First-principles data

Q: What does r2SCAN give for neutral antisite aluminum on the lanthanum sublattice (Al_La) (site 2 of 2) in La2ScAlO6 in R3 (supercell size: 30 atoms)?
A: The mean outward shift of the defect site's first shell of neighbours is -0.450 Å and the largest shift of a host atom is 1.118 Å.

Q: What does SevenNet-0 (machine-learned potential) give for CsBeF3 (001) in P212121 (t_film = 12.9 Å)?
A: The surface energy is 0.13 J/m2.

Q: What does optB88-vdW give for the (10-10) surface of Ti2Co3Si in P63/mmc (12.4 Å film)?
A: The work function is 3.89 eV.

Q: What does HSE06 give for a copper dopant on an iron site (Cu_Fe) in βII-lithium iron orthosilicate (1 of 4 replaced) (remark: doubtful: it includes the strain energy of another functional's geometry)?
A: The substitution energy is 2.58 eV.

Task: estimate the HSE12 result for baddeleyite-type TaNO (110) (t_film = 7.0 Å).
Answer: electron affinity 2.99 eV

Task: estimate the HSE06 result for MnCo2Bi3S6 in C2/m (remark: doubtful).
Answer: energy of mixing from MnBiS2 and CoBiS2 in the R-3m structure 23.26 meV/atom

Q: What does r2SCAN give for CoNiCu3 (11-20) in R3m (t_film = 7.4 Å)?
A: The density of states within about 0.2 eV of the Fermi level is 0.593 states/eV per atom, the spin polarisation near the Fermi level is -32.15 % and the largest spin moment on one atom is 2.067 μB.

Q: What does PBEsol give for a (110) film of Zr3RuO (about 9 Å thick (on the ordered crystal's own axes), with Hf for the outermost Zr)?
A: The mean distance to the nearest neighbour is 2.276 Å, the height between the outermost atoms is 8.195 Å and the distance from a replaced site to the nearest atom of the rest of the film is 2.069 Å.

Q: What does r2SCAN give for NbMo3C2N2 in P-6m2?
A: The lattice constant a is 2.908 Å and the lattice constant c is 11.37 Å.

Q: What does HISS give for Y2ScGe2 (100) in P4/mbm (t_film = 14.5 Å)?
A: The work function is 3.11 eV.

Q: What does r2SCAN give for neutral antisite phosphorus on the indium sublattice (P_In) (site 1 of 3) in ordered In0.5Al0.5P in Cm (36-site supercell, all Δμ = 0 relative to the elemental phases)?
A: The formation energy is 2.48 eV.

Q: What does HSE12s give for the (10-10) surface of BaPt3 in R-3m (6.6 Å film)?
A: The work function is 3.59 eV.

Task: estimate the rVV10 result for a sheet of AsSe2 in C2 (1-layer slab).
Answer: hole mass (harmonic mean over directions) 0.370 m_e

Task: estimate the vdW-DF3-opt2 result for the (10-10) surface of Tl2ZrF6 in P-3m1 (10.5 Å film).
Answer: ionization potential 7.68 eV

Q: What does HSE06 give for Cd3PbSSeTe2 in Fmmm?
A: The calculated band gap is 0.00 eV.

Q: What does r2SCAN give for the neutral oxygen interstitial (O_i) in ScMnRh6 in Pmmm (32-site supercell, all Δμ = 0 relative to the elemental phases)?
A: The formation energy is -1.40 eV.

Task: estimate the PBEsol result for CuZnAs in P63mc.
Answer: volume 17.5 Å³/atom

Q: What does MACE-MPA-0 (machine-learned potential) give for a neutral Rb interstitial in Rb2Mn3Se4 in Ibam (36-atom cell, from the pure elements) (remark: not the ground state)?
A: The formation energy is 0.54 eV.

Q: What does PBEsol give for a (001) film of YAgS2 (about 12 Å thick (on the ordered crystal's own axes), with O for the outermost S)?
A: The mean distance to the nearest neighbour is 2.471 Å, the height between the outermost atoms is 9.187 Å and the distance from a replaced site to the nearest atom of the rest of the film is 2.349 Å.

Task: estimate the PET-OMAD-S (machine-learned potential) result for the (110) surface of Ta3W2Ru in P4/mmm (9.0 Å film).
Answer: surface energy 3.00 J/m2

Task: estimate the BEEF-vdW result for a silver dopant on a palladium site (Ag_Pd) (next to 6 Pd, 1 Pt and 5 Sb) in PtPd3Sb in C2/m (1 of 18 replaced) (remark: doubtful: it includes the strain energy of another functional's geometry).
Answer: substitution energy 0.57 eV

Q: What does HLE16 give for Bi3SbSe4Cl4 in Cm?
A: The calculated band gap is 1.74 eV.

Q: What does PBEsol+DMFT give for a sheet of NiCl2 in P63mc (1 layer)?
A: The largest lasting moment of a d shell in the paramagnet is 1.871 μB and the largest instantaneous moment of a d shell is 1.905 μB.

Q: What does HSE06 give for Heusler ZrNi2Sn (110) (t_film = 11.0 Å)?
A: The work function is 4.01 eV.